Formula & Space group & Case & Method & Remark & Result \\
\hline
decomposition of adsorbed SiH$_{2}$OC(CF$_{3}$)(CHC(CF$_{3}$)(O)) to adsorbed hfac and SiH$_{2}$ on Ir(100) & - & hfac: hexafluoroacetylacetonate & RPBE//rev-vdW-DF2 & the saddle is mainly another motion than the bond's breaking; further bonds break past the saddle & activation energy from the adsorbed reactant 0.39 eV \\
CH$_{2}$CCH$_{2}$ at Ni-terminated Ni$_{2}$Si(100) (δ phase, b < a < c axis convention) precovered by 8.6 SiCl per nm² & - & 1.05 nm² surface supercell & RPBE//rev-vdW-DF2 & the same calculation in rev-vdW-DF2 missed its lab check on clean surfaces; the layer has a lower arrangement that the search missed; it binds differently on the clean surface & ΔE$_{ads}$ relative to the clean surface (positive = weaker adsorption) 1.00 eV \\
hydroxylated monoclinic ZrO2(-111), with 4.5 bridging OH per nm² & - & C atom (bonded to 3 H and C; one of 4 alike) of intact adsorbed Zr(NEtMe)4, coverage 0.75 per nm² & HSE06 ΔSCF on r2SCAN+rVV10 geometries & not checked against measurements; a bond of the surface opens & C 1s binding energy shift vs. C bonded to 3 H and C in gas-phase TEMAZ -0.72 eV \\
amorphous multicomponent oxide with In, Ga and Zn cations in a mole ratio of 10:1:1 & - & O atom (bonded to 4 In; 3.36 Å from the defect) at interstitial H (charge +1; as a hydroxyl; nearest metals In at 2.4 Å, In at 2.6 Å, In at 2.7 Å, In at 2.8 Å and In at 3.1 Å) & HSE06 on r2SCAN geometries & such values missed their lab check; a learned potential made the glass; the sign means little, as η is near 1 & ¹⁷O quadrupole coupling constant (C_Q) 2.96 MHz \\
zinc-blende GaSb & F-43m & interstitial Zn, neutral, 1e20 defects/cm³ & PBEsol (partly with r2SCAN force constants) + T-matrix and Boltzmann transport & the same calculation in r2SCAN missed its lab check; from a small supercell, whose images affect the defect strongly; the host's gap nearly or wholly closes in this functional & k$_{L}$ (T = 200 K) 20.7 W/mK; k$_{L}$ (T = 400 K) 11.6 W/mK; k$_{L}$ (T = 600 K) 7.92 W/mK \\
aqueous AlCl₂(H₂O)-AsH₂ + OH⁻ reaction (Al–As cleavage, AlAs cluster model) & - & microsolvated with 3 more H2O, 1 mol/L etchant, alternative to the lowest pathway located, hydrolysis & r2SCAN-D4/SMD//B3LYP-D4 & this method missed its lab check; the metal has fewer neighbors than in many solids, so may react far more easily than its film; the metal may hold too few waters; ωB97M-V's barriers on metals are below measured ones & Gibbs energy of activation at 25 °C taken as the largest increase from the reactants or any preceding minimum 45.0 kJ mol⁻¹ \\
α-quartz O$_{2}$Si & - & Hf$_\text{Si}$–Cu$_\text{i}$ center, charge 0, spin 1/2, about C1 symmetry, nucleus: O with 1 Si at 1.59 Å and 1 Hf at 1.98 Å, 2.64 Å from the atom with the most spin & PBEsol on HSE06 geometries & this charge is never the stable one & a$_{iso}$(¹⁷O) -35.0 MHz; anisotropic part b of the ¹⁷O hyperfine interaction (A∥ = a$_{iso}$ + 2b) -13.8 MHz; e²qQ/h for ¹⁷O -2.40 MHz; atomic spin population (Voronoi partitioning) 0.102 electrons \\
the gas-phase reaction Sc(iPr)3 → Sc(iPr)2 + iPr & - & - & a collision-limit estimate on ωB97M-V//PBE0-D3(BJ) & not checked against measurements & upper bound on log10(k∞/s⁻¹) at 400 °C -1.3 \\
reaction MoCp(CO)2(NO)* → MoCp(CO)2* + NO* on Mo(110) precovered with 6.8 O per nm² & - & 1.75 nm² surface supercell & optB88-vdW//rev-vdW-DF2 & the same calculation in rev-vdW-DF2 missed its lab check on clean surfaces' barriers; only an estimate, as no saddle converged & TS energy vs. gas-phase reactant -4.16 eV; coverage-induced shift of the transition-state energy from its clean-surface value, both relative to the gas phase 1.26 eV \\
near-interface H interstitial at HfO$_{2}$ on GaAs(110) & - & 1.7 Å into the amorphous HfO2 from interface 2, the lower (110) face of GaAs against HfO2, bonded to 1 O at charge +1, bonded to 1 Ga + 1 Hf at charge -1 & DFT (r2SCAN) & one site in one model; one charge is only metastable; the H stays a proton, with its electrons on the stack's own atoms; the same calculation in HSE06 missed its lab check & trap energy E$_{T}$ − E$_{V}$ for the +1/0 transition, with respect to the GaAs valence band 1.27 eV \\
F⁻ attack on a WO$_{2}$(OH)-OWO$_{2}$OH cluster representing WO$_{3}$ with W–O bond rupture in aqueous medium & - & 2 added explicit waters, c(etchant) = 1 mol/L, via initial addition of the new group to the metal & B3LYP-D4/C-PCM & this method missed its lab check; the metal has fewer neighbors than in many solids, so may react far more easily than its film; the metal may hold too few waters; ωB97M-V's barriers on metals are below measured ones; forms with a further bridge, which can be much lower, were left out & free energy rise between the two structures that determine the ωB97M-V barrier (25 °C) 39.8 kJ mol⁻¹ \\
bare m-HfO$_{2}$($\bar{1}$11) surface & - & C atom (in C11H10Co2O5; bonded to O and Co; one of 4 alike) of the adsorbed product of the step CCTBA → CO* + C11H10Co2O5* (CCTBA dissociates at its Co-C bond), areal coverage of 0.76 per square nanometer & PBEsol ΔSCF on r2SCAN+rVV10 geometries & not checked against measurements; the product may have lower forms; less sure, as electrons probably drifted into a level that the hole pulls down & core-level C 1s binding-energy shift (relative to C bonded to O and Co in gaseous CCTBA, a mean over 6 such atoms) -0.64 eV \\
RuSi & Pm$\bar{3}$m, No. 221 & vacancy-mediated migration of Na, Si-substitutional, in a pair with V_Si, rich limits at Δμ$_{i}$ = 0 or zero vacancy formation energy, whichever is reached first, without other compounds & RPBE on r2SCAN geometries & the same calculation in r2SCAN missed its lab check; may not be converged with the cell's size; diffusion in real samples may be far faster & activation energy of diffusion with equilibrium vacancies, Ru-rich 2.36 eV; activation energy of diffusion with equilibrium vacancies, Si-rich 2.83 eV \\
Se-substituted AlP (F-43m, 3.12% Se occupancy on the P site, 7.6×10²⁰ cm⁻³) & - & neutral dopants arranged periodically, fixed undoped r2SCAN cell, without spin-orbit interaction & DFT (r2SCAN) & the same calculation in HSE06 missed its lab check & height of the Fermi level above the valence band top 2.279 eV; optical effective mass of electrons m*$_{opt}$ 0.419 m_0; unscreened plasma frequency 1.58 eV \\
the reaction N2H4* → 2 NH2* on Ru(0001) precovered with 3.1 Me-amd per nm² & - & 1.59 nm² cell, Me-amd: N,N'-dimethylacetamidinate & harmonic transition-state theory on r2SCAN+rVV10//rev-vdW-DF2 & the same calculation in rev-vdW-DF2 missed its lab check on clean surfaces' barriers; any barrier to entering the layer is left out & log10(reaction probability per collision from the gas) at 300 °C, site blocking by the layer ignored -1.5 \\
interstitial O at the Σ3 (112)[1-10] symmetric tilt grain boundary in rock-salt TiN & - & most stable site, solute coverage of 1 atom per 0.88 nm² & DFT (r2SCAN) & - & nearest Ti neighbor distance of the O solute 1.94 angstrom; nearest N neighbor distance of the O solute 2.55 angstrom; Bader charge of the O solute -1.26 e; Voronoi volume of the O solute 9.1 Å^3 \\